Calculated properties

Formula & Symmetry & Method & Remark & Result \\
\hline
VFe$_{3}$ & Pm-3m, No. 221 & r2SCAN meta-GGA & doubtful & density 7.571 g/cm³; mean distance to the nearest neighbour 2.568 Å; lattice constant a 3.632 Å; mean distance from the Fe site to its 12 nearest neighbours 2.568 Å \\
NbNi & Cmcm & GGA-PBEsol & - & density 8.999 g/cm³; mean distance to the nearest neighbour 2.560 Å; lattice constant a 2.727 Å; lattice constant b 9.954 Å; lattice constant c 4.122 Å; mean distance from the Ni site to its 11 nearest neighbours 2.624 Å \\